Calculated properties

Crystal; Symmetry; Functional; Remark; Excess enthalpy over a mechanical mixture of R-3m AlAg and R-3m AlNi [meV per atom]
rhombohedral Al4NiAg3; R-3m, rhombohedral; PBEsol; doubtful: it includes the strain energy of another functional's geometry; 49.70